{"formula": "4H-CSi", "case": "complex formed by vanadium at the Si position and a C self-interstitial, in its lowest form at each charge", "xc": "DFT (r2SCAN)", "remark": "not checked against measurements", "V_rel (q = -1, E_F = VBM) [Å3]": 14.0, "charge-state -1 relaxation volume, Fermi level pinned to the conduction band edge [Å3]": 13.6, "dE_f/dε_∥ ((001) biaxial strain, tension positive, charge state -1, E_F = E_VBM) [meV/%]": -159, "first derivative of the defect formation energy with respect to tensile strain, [100] uniaxial stress, q = -1, Fermi level pinned at the top of the valence band [meV/%]": -64}
{"formula": "ZrSiO4", "sg": "I41/amd", "case": "N on O's site next to a vacancy of O, in its lowest form at each charge", "xc": "hybrid DFT (HSE06)", "remark": "not checked against measurements", "V_rel (q = -1, E_F = VBM) [Å3]": -0.3, "charge-state -1 relaxation volume, Fermi level pinned to the conduction band edge [Å3]": -4.7, "dE_f/dε_∥ ((001) biaxial strain, tension positive, charge state -1, E_F = E_VBM) [meV/%]": -13, "strain derivative of the defect formation energy for uniaxial stress along [100] (tensile strain positive), charge state -1, E_F at the VBM, minimum over defect orientations [meV/%]": -16, "upper limit over orientations of the formation energy vs. tensile strain slope, uniaxial stress along [100], charge -1, Fermi energy at the valence band edge [meV/%]": 3}
{"formula": "cubic SZn", "case": "vanadium at the Zn position, in its lowest form at each charge", "xc": "DD-r2SCAN", "remark": "not checked against measurements", "V_rel (q = 0) [Å3]": 5.7, "formation energy sensitivity to equibiaxial tensile strain in the (001) plane for the defect with charge 0, ∂E_form/∂ε [meV/%]": -23, "strain derivative of the defect formation energy for uniaxial stress along [110] (tensile strain positive), charge state 0, minimum over defect orientations [meV/%]": -20, "dE_f/dε for uniaxial stress ∥ [110] (ε > 0 in tension, q = 0, max. over orientations) [meV/%]": -3}
{"formula": "wurtzite AlN", "sg": "P63mc", "case": "O on N's site next to Zr on Al's site, in its lowest form at each charge", "xc": "DFT (r2SCAN)", "remark": "not checked against measurements", "V_rel (q = +1, E_F = VBM) [Å3]": 8.4, "charge-state +1 relaxation volume, Fermi level pinned to the conduction band edge [Å3]": 15.1, "dE_f/dε_∥ ((001) biaxial strain, tension positive, charge state +1, E_F = E_VBM) [meV/%]": -158, "strain derivative of the defect formation energy for uniaxial stress along [100] (tensile strain positive), charge state +1, E_F at the VBM, minimum over defect orientations [meV/%]": -62, "upper limit over orientations of the formation energy vs. tensile strain slope, uniaxial stress along [100], charge +1, Fermi energy at the valence band edge [meV/%]": -45}